cubic Si [Fd-3m], Ag dopant at an Si lattice site, 1/2⟨110⟩{001} Lomer edge dislocation,, Burgers vector 1/2⟨110⟩, line along ⟨110⟩, glide plane (001), core structure: 5/7 ring, one defect per 15.4 Å of line by DFT-r2SCAN (remark: this method missed its lab check; may be much too strong, as the cell's other dislocations add to the shear; the crystal between the cell's cores is strongly sheared) -> Eb to the dislocation (Eb > 0 attractive), EF − E_VBM = 0.21 eV 1.16 eV, Eb to the dislocation (Eb > 0 attractive), EF − E_VBM = 0.54 eV 1.49 eV
alpha-quartz SiO2 [P3221], S on O's site next to interstitial Li, net spin 0 μB at charge +1 and 1 μB at charge 0 by DFT-r2SCAN (remark: a lower electronic state was found; one charge is never the lowest (negative U); the pair isn't bound at some charges; one vibration describes it poorly; such values missed their lab check) -> SHR in charge state +1, from the geometry of charge state 0 88, effective phonon frequency ħΩ for charge state +1 in the +1/0 configuration coordinate diagram 49 meV, effective phonon frequency ħΩ for charge state 0 in the +1/0 configuration coordinate diagram 36 meV, FWHM at 0 K of the luminescence from hole capture by a centre of charge 0 0.55 eV